Simulation summary

[rev-vdW-DF2 with HSE06 band edges] ordered Ga0.25Al0.75P (P-43m), Ca_Ga center, ordered alloy, chemical potentials referenced to the elemental phases (remark: not converged with the cell's size; not checked against measurements): formation energy with the Fermi level at midgap = 0.54 eV, equilibrium charge state for a mid-gap Fermi level = -1 e
[r2SCAN+rVV10 with HSE06 band edges] wurtzite CdSe, Ag_i center, μi = μi(pure element) for every species (remark: a lower state may be missing; not checked against measurements): formation energy with the Fermi level at midgap = 0.55 eV, equilibrium charge state for a mid-gap Fermi level = 1 e